ordered Sn$_{0.5}$Ge$_{0.5}$As$_{2}$Te$_{4}$ [C2/m]
functional: HSE
remark: doubtful: it includes the strain energy of another functional's geometry
energy of mixing from GeAs2Te4 and SnAs2Te4 in the R-3m structure: 3.548 meV/atom